Nd4MnOSe6 (P63mc) / DFT (r2SCAN) / occupation n_4p per Se atom: 4.7 / occupied Se 4p band center relative to the valence band maximum: -2.20 eV